Computed values

At the harmonic transition-state theory on r2SCAN+rVV10//rev-vdW-DF2 level, the reaction CO* → C* + O* on Mo(110) precovered with 2.3 acac per nm² (1.75 nm² cell, acac: acetylacetonate) (remark: the same calculation in rev-vdW-DF2 missed its lab check on clean surfaces' barriers; the layer has a lower arrangement that the search missed; any barrier to entering the layer is left out) shows a log10 of the reactive sticking probability at 300 °C, assuming no blocking by the layer of 0.0.
According to TASK, V_O + S near the interface of a-SiO2 on a-InGaZnO4 (1.3 Å into the amorphous InGaZnO4 from interface 1) (remark: one site in one model; the passivant doesn't stay bonded at the defect; includes a wider rearrangement of the stack; an unsure charge correction; its depth differs with its charge; the same calculation in HSE06 missed its lab check) has a (+6/0) charge transition level above the a-InGaZnO4 VBM of 1.08 eV.
According to HSE06 on r2SCAN geometries, an H atom (neighbours Zn at 1.68 Å (which has 3 O), Zn at 1.70 Å (3 O); nearest O at 2.52 and 2.62 Å) at an O vacancy with one H 3.4 Å away (charge 0; as H on metal; the missing O was bonded to 1 Ga and 3 Zn; the metals nearest to the vacant site are Ga at 1.6 Å, Zn at 1.9 Å, Zn at 2.4 Å, Zn at 2.5 Å and Zn at 3.3 Å) in amorphous GaZnO_x (Ga/Zn = 1/5) (remark: a learned potential made the glass; the structure isn't a minimum in HSE06; this form is never the stable one in HSE06) has a s-orbital spin population in the atom's PAW sphere of 0.001 electrons.
At the HSE06 ΔSCF on r2SCAN+rVV10 geometries level, an O atom (in HO2; bonded to H and O; donating an H bond to O) of reacted O2 (turned into HO2 (with H from the slab, on C)) on α-cristobalite-type SiO2(101) with a surface OCH3 concentration of 4.9 × 10¹⁸ m⁻² (coverage 0.61 per nm²) (remark: not checked against measurements; other products may be lower; less sure, as electrons probably drifted into a level that the hole pulls down) shows an O 1s CLS relative to O coordinated to 2 H in an isolated H2O molecule of -1.60 eV.
According to PBEsol ΔSCF on r2SCAN+rVV10 geometries, an F atom (bonded to Ru of the surface; one of 3 alike) of reacted ClF3 (split into Cl (on Ru) and 3 × F (on Ru)) on (2×2)-O_hcp/Ru(0001) at θ_O = 0.25 (coverage 0.99 per nm²) (remark: not checked against measurements; other products may be lower) has a ΔEB(F 1s) + Φ(adsorbate-free surface), relative to the average over 3 F bonded to Cl in gaseous ClF3 of -5.69 eV.
According to r2SCAN+rVV10 with HSE06 band edges, hydrogen in an interstitial position (H_i) in rock-salt lead(II) selenide (in the growth that favours it most, with chemical potentials relative to the elements of -0.71 eV for H) (remark: not checked against measurements) has a formation energy in the +1 charge state with the Fermi level at the valence band maximum of 1.36 eV, a formation energy in the -1 charge state with the Fermi level at the valence band maximum of 2.59 eV and a formation energy with the Fermi level at midgap of 1.72 eV.
At the r2SCAN level, an Bi atom dissolved interstitially in amorphous Ti42Si8N50 (relaxed from the largest voids, mean over sites) (remark: a learned potential made the glass) shows a q_Bader(Bi) at the energy minimum of -0.39 e, a V_Bader(Bi) at the energy minimum of 30.2 Å³, a magnetic moment of Bi at rest of 0 μB and a nearest-neighbour distance from Bi at its equilibrium position of 2.63 Å.
According to HISS, substitutional Cl on the O site in amorphous Ga-Zn-O (Ga:Zn = 1:2) (remark: a learned potential made the glass; not checked against measurements) has an O vacancy filling energy standard deviation across sites (½Cl2 as the source, initial charge 0, final charge +1, Fermi energy at the CBM) of 0.11 eV and an O vacancy filling energy standard deviation across sites (½Cl2 as the source, initial charge +2, final charge +1, Fermi energy at the CBM) of 0.40 eV.